{"compound": "TaWMo2P4", "space_group": "Amm2, #38", "method": "PBEsol", "DOS within ~0.2 eV of E_F [states/eV per atom]": 0.455}
{"compound": "C11b molybdenum digermanide", "system": "+1% equibiaxial strain in (001)", "method": "PBEsol", "DOS within ~0.2 eV of E_F [states/eV per atom]": 0.222, "mean magnitude of the group velocity on the Fermi surface [10⁵ m/s]": 3.900, "E_strain [meV per atom]": 3.486, "average in-plane stress (tensile positive) [GPa]": 3.891}
{"compound": "TiTaNb2Ru4", "space_group": "Amm2, #38", "method": "r²SCAN", "DOS within ~0.2 eV of E_F [states/eV per atom]": 0.891}
{"compound": "Cs2TlNiF6", "space_group": "Fm-3m", "method": "LDA", "DOS within ~0.2 eV of E_F [states/eV per atom]": 0.229, "spin polarization ratio near the Fermi energy [%]": 99.97, "largest single-site spin moment (m_max) [Bohr magnetons]": 0.914}
{"compound": "SnZrWS6", "space_group": "P3m1, #156", "method": "rev-vdW-DF2", "DOS within ~0.2 eV of E_F [states/eV per atom]": 0.226}
{"compound": "rock-salt CdTe", "space_group": "Fm-3m", "system": "on the lattice of HgTe", "method": "PBE+SOC", "DOS within ~0.2 eV of E_F [states/eV per atom]": 0.432, "mean magnitude of the group velocity on the Fermi surface [10⁵ m/s]": 4.847}
{"compound": "TaTiS3Te", "space_group": "P3m1, #156", "system": "P = 0.5 GPa", "method": "r²SCAN+D3(BJ)", "DOS within ~0.2 eV of E_F [states/eV per atom]": 0.487}
{"compound": "Cd2Ge", "space_group": "Fm-3m, #225", "method": "PBEsol", "DOS within ~0.2 eV of E_F [states/eV per atom]": 0.244, "mean magnitude of the group velocity on the Fermi surface [10⁵ m/s]": 9.500, "shear modulus (VRH average) [GPa]": 11.07, "E_VRH [GPa]": 31.18, "C11 [GPa]": 69.05, "C12 [GPa]": 50.34}
{"compound": "Cd2CuO2Cl2", "space_group": "I4/mmm, #139", "method": "PBE", "DOS within ~0.2 eV of E_F [states/eV per atom]": 0.170}
{"compound": "CuNi6Al", "space_group": "P4/mmm", "method": "PBE", "DOS within ~0.2 eV of E_F [states/eV per atom]": 1.073, "spin polarization ratio near the Fermi energy [%]": -46.19, "largest single-site spin moment (m_max) [Bohr magnetons]": 0.386}
{"compound": "NbSbBr", "space_group": "P-6m2, #187", "method": "LDA", "DOS within ~0.2 eV of E_F [states/eV per atom]": 0.690}
{"compound": "CoNiSi2", "space_group": "Pmc2_1, #26", "system": "P = 12 GPa", "method": "LDA", "DOS within ~0.2 eV of E_F [states/eV per atom]": 0.330}
{"compound": "Ti2AuCuSi4", "space_group": "P-4m2, #115", "system": "P = 10 GPa", "method": "PBE", "DOS within ~0.2 eV of E_F [states/eV per atom]": 0.440}
{"compound": "TiReFeIr", "space_group": "P4mm, #99", "system": "using the TiReFeCo cell parameters", "method": "PBEsol", "DOS within ~0.2 eV of E_F [states/eV per atom]": 0.902, "mean magnitude of the group velocity on the Fermi surface [10⁵ m/s]": 2.647, "spin polarization ratio near the Fermi energy [%]": -18.66, "largest single-site spin moment (m_max) [Bohr magnetons]": 1.450}
{"compound": "Rb2OsBr6", "space_group": "Fm-3m", "method": "PBEsol", "DOS within ~0.2 eV of E_F [states/eV per atom]": 0.551, "spin polarization ratio near the Fermi energy [%]": -98.25, "largest single-site spin moment (m_max) [Bohr magnetons]": 1.161}
{"compound": "Li2MgIn", "space_group": "Fm-3m, #225", "method": "PBEsol", "DOS within ~0.2 eV of E_F [states/eV per atom]": 0.300, "mean magnitude of the group velocity on the Fermi surface [10⁵ m/s]": 10.12, "direction-averaged Drude plasma frequency [eV]": 6.631, "product of resistivity and electron mean free path, averaged over directions [10⁻¹⁶ Ω m²]": 11.27}
{"compound": "Cu2MnSn", "space_group": "Cmcm", "method": "optB88-vdW", "DOS within ~0.2 eV of E_F [states/eV per atom]": 0.520, "spin polarization ratio near the Fermi energy [%]": -25.68, "largest single-site spin moment (m_max) [Bohr magnetons]": 3.365, "experiment": "Cu2MnSn (Heusler, Fm-3m): ordered moment 4.1 μB (for Mn)"}
{"compound": "Ni2Cu3", "space_group": "I4/mmm, #139", "system": "+3% uniaxial deformation along [110], cell otherwise fixed", "method": "r²SCAN", "remark": "doubtful", "DOS within ~0.2 eV of E_F [states/eV per atom]": 0.745}
{"compound": "hafnium monophosphide (HfP)", "space_group": "P6_3/mmc, #194", "system": "using the TiP cell parameters", "method": "RPBE", "remark": "doubtful: the average over energy may be far from the value at the Fermi level itself, and can even change the other way", "DOS within ~0.2 eV of E_F [states/eV per atom]": 0.218}
{"compound": "Ba2BiTaO6", "space_group": "P4/mmm, #123", "system": "P = 12 GPa", "method": "RPBE", "DOS within ~0.2 eV of E_F [states/eV per atom]": 0.111}
{"compound": "CuGaS2", "space_group": "P3m1", "method": "PBEsol", "DOS within ~0.2 eV of E_F [states/eV per atom]": 0.104}
{"compound": "Zr3Nb3C4", "space_group": "P3m1, #156", "system": "P = 5 GPa", "method": "r²SCAN", "DOS within ~0.2 eV of E_F [states/eV per atom]": 0.434}
{"compound": "LaCr2B6", "space_group": "Immm, #71", "system": "using the ThCr2B6 cell parameters", "method": "r²SCAN", "DOS within ~0.2 eV of E_F [states/eV per atom]": 0.421}
{"compound": "double perovskite La2CrFeO6", "space_group": "R-3, #148", "system": "-1% [0001] uniaxial strain", "method": "AM05", "remark": "not the ground state", "DOS within ~0.2 eV of E_F [states/eV per atom]": 0.661, "spin polarization ratio near the Fermi energy [%]": 13.48, "largest single-site spin moment (m_max) [Bohr magnetons]": 3.811}
{"compound": "GaVS4", "space_group": "Cmmm, #65", "method": "PBEsol", "remark": "doubtful", "DOS within ~0.2 eV of E_F [states/eV per atom]": 0.394}
{"compound": "ordered In0.5Ga0.5", "space_group": "Pm-3m, #221", "method": "PBEsol+SOC", "DOS within ~0.2 eV of E_F [states/eV per atom]": 0.437, "mean magnitude of the group velocity on the Fermi surface [10⁵ m/s]": 14.24}
{"compound": "calcite-type vanadium(III) borate", "system": "under biaxial strain of +2.4% in the (0001) plane, other dimensions fixed", "method": "PBE", "DOS within ~0.2 eV of E_F [states/eV per atom]": 0.431, "spin polarization ratio near the Fermi energy [%]": 100, "largest single-site spin moment (m_max) [Bohr magnetons]": 1.923}
{"compound": "Ta3W2Pt5", "space_group": "P4/mmm, #123", "method": "PBE+rVV10L", "DOS within ~0.2 eV of E_F [states/eV per atom]": 0.713}
{"compound": "TaTi3Si3Ge", "space_group": "Pm", "system": "+1.2% shear strain between [100] and [010]", "method": "PBEsol", "DOS within ~0.2 eV of E_F [states/eV per atom]": 0.597, "E_strain [meV per atom]": 0.461, "shear stress τ [GPa]": 0.822}
{"compound": "ordered Hf0.5Ti0.5Se2", "space_group": "P-3m1, #164", "method": "PBE+D3(BJ)", "DOS within ~0.2 eV of E_F [states/eV per atom]": 0.202, "shear modulus (VRH average) [GPa]": 28.46, "E_VRH [GPa]": 68.53, "C11 [GPa]": 113.3, "C12 [GPa]": 22.35, "C13 [GPa]": 12.07}
{"compound": "ordered Zr0.5Ti0.5Si", "space_group": "Pmmm, #47", "system": "P = 4 GPa", "method": "LDA", "remark": "doubtful: the k-mesh, or the interpolation on it, may be too coarse", "DOS within ~0.2 eV of E_F [states/eV per atom]": 0.491, "mean magnitude of the group velocity on the Fermi surface [10⁵ m/s]": 4.927}
{"compound": "Mo3CoPt2Si3", "space_group": "P3m1, #156", "method": "PBE", "DOS within ~0.2 eV of E_F [states/eV per atom]": 0.433}